Calculated properties

An O atom (neighbours Zn at 2.04 Å (which has 4 O), In at 2.07 Å (6 O), In at 2.24 Å (5 O), In at 2.29 Å (5 O); 2.71 Å from the defect) at an O vacancy (charge 0; the missing O was bonded to 3 In; nearest metals In at 1.3 Å, In at 1.9 Å, In at 2.6 Å, In at 3.6 Å and Zn at 3.8 Å) in amorphous In-Ga-Zn oxide (In:Ga:Zn = 3:1:2) (1 eV broadening, energy scale calibrated to ZnO's measured peak) was studied in LAK with a full core hole on r²SCAN geometries (remark: such values missed their lab check; a learned potential made the glass), where its onset of the O K-edge absorption (where the cross-section reaches 0.25 Mb) equals 530.81 eV, its centroid of the O K-edge absorption (over 528 to 548 eV) equals 538.47 eV, its peak energy of the O K-edge absorption (1st of 3 peaks) equals 533.5 eV, its peak energy of the O K-edge absorption (2nd of 3 peaks) equals 537.9 eV and its peak energy of the O K-edge absorption (3rd of 3 peaks) equals 546.4 eV.
Within r2SCAN, (101̄0) cleavage with Pd replacing Ta atoms at the fracture plane in TaN in P6̄m2 (WC-type structure, 2.95 Pd per nm² or 1 per 4 primitive cells of the plane, charge-neutral cell, cleaved between atomic planes 1.70 Å apart into N- and Ta-terminated sides, with Pd on the relaxed Ta-terminated side) (remark: r2SCAN probably overstates the clean faces' magnetism) is found to have a Bader charge of Pd of -0.49 e, a shortest Pd-N distance of 2.122 Å and a height of Pd above the outermost host atom of -1.40 Å.
A technetium substitutional on aluminum (TcAl) in 2H-AlN (M_tot = 2 μ_B at q = +2, M_tot = 1 μ_B at q = +1) was studied in HSE06 (remark: such values missed their lab check), where its emission width at 0 K (electron capture at charge +2) equals 0.48 eV and its emission width at 0 K (hole capture at charge +1) equals 0.48 eV.
The calcium-silicon pair (CaGa–SiGa) in alpha-GaN (charge 0, C1 symmetry, local vibrational mode: the 6th highest of 9, mostly of atoms other than the defect's Si, in a phonon gap) was studied in r2SCAN (remark: its lab check passed, but had no case like this), where its harmonic wavenumber equals 510 cm-1.
A Mo atom (bonded to 1 O at 2.08 Å, 1 H at 2.13 Å and 6 Mo at 2.58 to 3.20 Å; bonded to the added H; in the electrode's outer plane) at H on O's site (1.0 Å outside the electrode's outer plane) in a stack of amorphous Al₂O₃ sandwiched between Mo(110) electrodes with 6.2 additional O atoms/nm² was studied in r²SCAN ΔSCF (remark: atoms' shifts narrowly missed their lab check; one small model of the interface; the stack has a lower, rebuilt form), where its core-level Mo 3d5/2 binding energy (from the Fermi level, calibrated to one measured line) equals 228.10 eV and its core-level Mo 3d binding-energy shift (relative to the mean line inside the electrode without the defect) equals 0.03 eV.
The selenium-tin pair (SeSi–SnSi) in diamond cubic Si in Fd3̄m (charge +1, spin 1/2, about C3v symmetry, nucleus: Si with 4 Si at 2.35 to 2.36 Å, 5.81 Å from the atom with the most spin, mean of 3 alike) was studied in DD-PBE0 on HSE06 geometries (remark: probably depends on the cell's size; the isotropic part lacks core polarization), where its isotropic ²⁹Si hyperfine coupling a equals -14.2 MHz and its axial ²⁹Si hyperfine coupling b (A∥ = a + 2b) equals -0.36 MHz.
Ir(cod)Cp adsorbed on Ir(111) precovered with 5.6 CO per nm² (1.61 nm² cell, cod: 1,5-cyclooctadiene) was studied in rev-vdW-DF2, where its shortest bond from adsorbate C to surface Ir equals 2.15 Å, its longest Ir-C bond length within the adsorbate equals 2.33 Å, its longest C-C bond length within the adsorbate equals 1.54 Å and its C-H bond length within the adsorbate equals 1.17 Å.
An O atom (bonded to 4 In at 2.16 to 2.30 Å) in amorphous In-Ga mixed oxide with a molar In-to-Ga ratio of 2:1 (quenched sample no. 6, free of defects) was studied in r2SCAN (remark: such values missed their lab check; a learned potential made the glass), where its quadrupole coupling C_Q of ¹⁷O equals 4.32 MHz and its field-gradient asymmetry η equals 0.20.
Within LAK on r²SCAN geometries, a Ga atom (bonded to 4 O; 3.13 Å from the defect) at interstitial H (charge +1; as a hydroxyl; nearest metals Zn at 2.3 Å, Ga at 2.3 Å, Zn at 2.8 Å, Ga at 2.9 Å and Ga at 3.0 Å) in amorphous In-Ga-Zn oxide (In:Ga:Zn = 1:3:2) (remark: such values missed their lab check; a learned potential made the glass; includes a lasting rearrangement of the glass) is found to have a quadrupole coupling C_Q of ⁷¹Ga of 24.9 MHz.
the oxygen vacancy with an added fluorine atom near the interface of orthorhombic Hf₀.₅Zr₀.₅O₂(100) deposited on amorphous SiO₂ (in o-Hf₀.₅Zr₀.₅O₂, 1.8 Å away from interface 1) was studied in r2SCAN (remark: one site in one model; the defect moves or rebonds away from this site; not checked against measurements), where its binding energy (positive if bound) relative to a free F atom (Fermi level at the VBM of orthorhombic Hf0.5Zr0.5O2) equals 2.07 eV and its binding energy (positive if bound) relative to a free F atom (Fermi level at mid-gap of orthorhombic Hf0.5Zr0.5O2) equals 4.29 eV.
the wet-etch step in which HF in water breaks the Si-Ge bond of the SiGe cluster model SiH₂(GeH₃)-GeH₃ (1 extra explicit H2O, 1 M etchant, associative mechanism) was studied in r²SCAN-D4/SMD//B3LYP-D4 (remark: this method missed its lab check; a structure keeps a stray imaginary mode), where its Gibbs energy of the product complex relative to the separated reactants (25 °C) equals -37.3 kJ/mol.
Within DD-PBE0 on HSE06 geometries, a platinum substitutional on zirconium (PtZr) in baddeleyite (ZrO₂) (charge -1, spin 1/2, about C1 symmetry, nucleus: Zr with 7 O at 1.99 to 2.32 Å, 3.97 Å from the atom with the most spin) (remark: hardly checked against measurements for such a metal; this charge is never the stable one; the isotropic part is numerically unsure by about 3 MHz; the isotropic part lacks core polarization) is found to have an isotropic ⁹¹Zr hyperfine coupling a of -3.79 MHz.
Within HSE06 on r²SCAN geometries, an O atom (bonded to 4 Zn at 1.91 to 2.01 Å) in amorphous Ga-Zn mixed oxide with a molar Ga-to-Zn ratio of 1:2 (quenched sample no. 4, free of defects) (remark: such values missed their lab check; a learned potential made the glass; the sign means little, as η is near 1) is found to have a quadrupole coupling C_Q of ¹⁷O of -1.77 MHz.
a shorted metal/ferroelectric/metal capacitor with a tetragonal PbTiO₃ (001) film (space group P4mm) between a SrO-ended SrRuO₃(001) bottom contact and a Pt(001) top contact (17 cation planes thick, ending in TiO2, cubic perovskite SrRuO3 and fcc Pt strained to fit the film, abrupt single-domain model, polarized away from the top interface, at the interface that the polarization points toward) was studied in r²SCAN+rVV10 (remark: not checked against measurements), where its areal density of contacts from the film's Ti to the electrode's O equals 6.6 per nm², its shortest length of contacts from the film's Ti to the electrode's O equals 1.80 Å, its mean length of contacts from the film's Ti to the electrode's O equals 1.80 Å, its areal density of contacts from the film's O to the electrode's Sr equals 26.6 per nm², its shortest length of contacts from the film's O to the electrode's Sr equals 2.98 Å and its mean length of contacts from the film's O to the electrode's Sr equals 2.98 Å.
Within HISS, a-In-W-Zn-O (In:W:Zn = 3:1:2) containing an H_i defect (Δμ = 0 relative to ½H₂, EF = CBM, sample 4 with 155 atoms) (remark: a learned potential made the glass; not checked against measurements; includes a lasting rearrangement of the glass) is found to have a formation energy at the most stable site (charge -1, as a hydroxyl beside two trapped electrons) of -0.71 eV.
polar Pca2₁ Hf₀.₅Zr₀.₅O₂ containing Tm on 12.5% of cation sites together with compensating O-site vacancies on 3.12% of O sites (fully relaxed (zero stress), one Hf₁₄Zr₁₄Tm₄O₆₂ SQS realization, single ferroelectric domain, Voigt axes 1 ∥ long lattice vector and 3 ∥ P counted from fluorite) was studied in r²SCAN+rVV10, where its clamped-ion elastic constant C33 equals 426 GPa.